Within DFT-r2SCAN, Sr2MnZrS5 (Cmc21) is found to have an isochoric specific heat capacity (298 K) of 0.431 kJ/(kg K).

Electrons in Ta2O5 (C2/m) was studied in HSE06 + SOC, where its Seebeck coefficient α for a doping density of 1e+18/cm³ at 900 K equals -653 μV/K, its Seebeck coefficient α for a doping density of 1e+19/cm³ at 900 K equals -456 μV/K, its Seebeck coefficient α for a doping density of 1e+20/cm³ at 900 K equals -270 μV/K and its Seebeck coefficient α for a doping density of 1e+21/cm³ at 900 K equals -126 μV/K.

Within r²SCAN + SOC, electron carriers in tetragonal Rh<sub>2</sub>WO<sub>6</sub> (P4<sub>2</sub>/mnm, No. 136) (remark: The undoped crystal's own electrons and holes change the coefficient by 10 μV/K or more up to 10¹⁹ per cm³ at 300 K, up to 10²⁰ at 600 K and up to 10²⁰ at 900 K, and the second set's often at heavier doping and lower temperature too. Those values hang on the gap, and on giving electrons and holes the same relaxation time. r2SCAN usually makes a gap too narrow. HSE06 gives these bands a gap of 1.21 eV) is found to have a Seebeck coefficient α for a doping density of 1e+18/cm³ at 300 K of -27 μV/K, a Seebeck coefficient α for a doping density of 1e+19/cm³ at 300 K of -50 μV/K, a Seebeck coefficient α for a doping density of 1e+20/cm³ at 300 K of -89 μV/K and a Seebeck coefficient α for a doping density of 1e+21/cm³ at 300 K of -50 μV/K.

D019 MoIr<sub>3</sub> was studied in DFT-r2SCAN, where its temperature coefficient of resistivity at 300 K equals 0.37 % per K, its 77 K resistivity equals 2.1 μΩ-cm, its electrical resistivity ρ at 300 K of a 8 nm wire oriented along the most favourable of the three axes equals 22 μΩ-cm, its current-weighted carrier mean free path ℓ (300 K) equals 7.3 nm, its Drude relaxation time at 300 K equals 11 fs and its electronic part of the thermal conductivity at 300 K derived from the electrical resistivity via the W–F law equals 50 W/m-K.